r2SCAN meta-GGA predicts that TmAs in Fm-3m (on the lattice of TmSb) has a total magnetic moment per atom of 0.87 μB/atom.

MS2 gives an isolated sheet of TiBr3 (in-plane εxx = εyy = +1.5%) a total magnetic moment per atom of 0.25 μB/atom.

PBEsol+U predicts that orthorhombic HfVTi2O8 in Pmm2 has a total magnetic moment per atom of 0.08 μB/atom.

DFT (PBE) predicts that trigonal YbCrMnBi2 in P3m1 (+3% biaxial strain parallel to (0001)) (remark: 4f moments left out) has a total magnetic moment per atom of 0.10 μB/atom.

DFT-LDA gives tetragonal Co2NiCu2Al5 in P4mm a total magnetic moment per atom of 0.01 μB/atom.

DFT (PBEsol) gives monoclinic CdMn2ZnSe4 in Pm (remark: not the ground state) a total magnetic moment per atom of 1.25 μB/atom.

PBE+U predicts that orthorhombic CaNi2Pb2O7 in Cmc21 has a total magnetic moment per atom of 0.00 μB/atom.

DFT (PBEsol) predicts that tetragonal Sr2FeO3F in P4/nmm ((001)-layered antiferromagnetic order) has a total magnetic moment per atom of 0.00 μB/atom.